α-AlF3(11-20), reaction Al* + 3 F* + 2 pyridine(g) → Al vacancy + AlF3(py)2(g) (py = pyridine) at a top Al atom (originally bonded to 5 F), 1.39 nm² cell
functional: r²SCAN+rVV10
remark: not checked against measurements
energy change of the overall reaction per etched atom: 1.38 eV

aluminum arsenide (AlAs) in F-43m, under a constant hydrostatic tension of 2 GPa, in tension along [111], other stresses relaxed, stress and strain counted from the hydrostatic state
functional: DFT (r2SCAN)
dilatation at 1% applied strain in tension: 0.7 %
dilatation at 2.5% applied strain in tension: 1.7 %
dilatation at 5% applied strain in tension: 3.5 %
dilatation at 7.5% applied strain in tension: 5.4 %
dilatation at 10% applied strain in tension: 7.4 %
dilatation at 12.5% applied strain in tension: 9.6 %

cubic SrTiO3 (Pm-3m) containing 2.1×10²¹ cm⁻³ substitutional Zr on Ti sites (12.5% site fraction), periodic array of neutral dopants, at the undoped r2SCAN lattice, no spin-orbit coupling
functional: TASK on r²SCAN geometries
remark: not checked against measurements
calculated intrinsic band gap of the host material: 2.708 eV

amorphous In-Zn-O with In:Zn = 1:2, O atom (bonded to 1 In and 3 Zn; 3.85 Å from the defect) at interstitial H (charge +1; as a hydroxyl; nearest metals Zn at 2.4 Å, Zn at 2.5 Å, In at 2.7 Å, In at 2.7 Å and Zn at 3.0 Å)
functional: DFT (r2SCAN)
remark: such values missed their lab check; a learned potential made the glass
¹⁷O C_Q: 2.70 MHz
ηQ: 0.69

Zr4Al3 in P6/mmm, interstitial O next to a vacancy of Zr, vacancy on the 2e Zr site
functional: LAK + defect scattering theory
remark: not checked against measurements
direction-averaged residual resistivity per atomic percent in the dilute limit: 51.2 μΩ cm per at.%

MoP in P-6m2, Pd migration by the vacancy mechanism, on Mo's site, paired with a vacancy of Mo
functional: optB86b-vdW on r²SCAN geometries
remark: the same calculation in r2SCAN missed its lab check; a structure wasn't relaxed in its final electronic state; an upper bound
extrinsic diffusion activation energy (fixed vacancy concentration): 3.70 eV

α-cristobalite SiO2(101) with 4.9 single silanols per nm², reaction Si-O-H* + SiH3(NiPr2) → Si-O-SiH3* + HNiPr2 (next cycle's ligand exchange; following O-H* + SiCl4 → O-SiCl3* + HCl and then O-SiCl3* + H2O → O-SiCl2(OH)* + HCl and then O-SiCl2(OH)* + H2O → O-SiCl(OH)2* + HCl and then O-SiCl(OH)2* + H2O → O-Si(OH)3* + HCl; the grafted Si is bonded to one O of the surface), 1.63 nm² cell
functional: r²SCAN+rVV10
remark: this method missed its lab check on barriers; a higher saddle may lie on the way; a lower path may exist; the by-product is still bonded; the saddle covers only part of the step
activation barrier for the reverse reaction, starting from the adsorbed products: 0.19 eV

zircon-type hafnium silicate, vacancy-La pair (v_O–La_Hf), charge +2, spin 1/2, about C1 symmetry, nucleus: O with 1 Si at 1.60 Å, 1 Hf at 2.13 Å and 1 La at 2.43 Å, 2.41 Å from the atom with the most spin
functional: r²SCAN on HSE06 geometries
remark: the defect's images may have set the spin's place
¹⁷O quadrupolar coupling constant CQ: 3.53 MHz
site spin magnetisation (Voronoi-cell integration): 0.107 electrons